a Ga vacancy with 3 added H near the amorphous Al<sub>2</sub>O<sub>3</sub>/amorphous InGaZnO<sub>4</sub> interface (d<sub>int</sub> = 2.2 Å (in a-InGaZnO<sub>4</sub>, from interface #1)) was studied in HSE06 (remark: one site in one model; includes a wider rearrangement of the stack; this method missed its lab check), where its E(+3/+2) − E<sub>V</sub>, with E<sub>V</sub> of amorphous InGaZnO<sub>4</sub> equals 1.00 eV.
an O vacancy with 2 neighboring O replaced by 2 N, near the a-SiO<sub>2</sub>/a-InGaZnO<sub>4</sub> interface (d<sub>int</sub> = 0.3 Å (in a-SiO<sub>2</sub>, from interface #1)) was studied in r2SCAN (remark: one site in one model; one charge is only metastable; the defect moves or rebonds away from this site; includes a wider rearrangement of the stack; the same calculation in HSE06 missed its lab check), where its E(0/-1) − E<sub>V</sub>, with E<sub>V</sub> of amorphous InGaZnO<sub>4</sub> equals 3.87 eV and its E(0/-2) − E<sub>V</sub>, with E<sub>V</sub> of amorphous InGaZnO<sub>4</sub> equals 2.79 eV.